We ran GGA-PBEsol on CsCl-type ZrRu and found that its λ⟨ω²⟩ is 82 meV² and its ω_log is 20.7 meV.
We ran GGA-PBEsol on BaCuAs [P6_3/mmc] and found that its λ⟨ω²⟩ is 23 meV² and its ω_log is 10.8 meV.